DFT results

Crystal & Space group & Theory & Number of electrons in occupied 2p states per O atom & Centroid of the occupied O 2p PDOS (E$_{VBM}$ = 0) [eV] & Number of electrons in occupied 3p states per Cl atom & Centroid of the occupied Cl 3p PDOS (E$_{VBM}$ = 0) [eV] \\
\hline
C$_2$H$_5$ClCuO$_4$ & P2$_1$/c & r2SCAN+rVV10 & 4.8 & -4.41 & 5.6 & -2.09 \\